DFT results

| Crystal | Space group | Method | Remark | Mean Fermi speed [10⁵ m/s] |
|---|---|---|---|---|
| CdPbTe2 | Amm2, No. 38 | DFT-LDA | doubtful | 3.387 |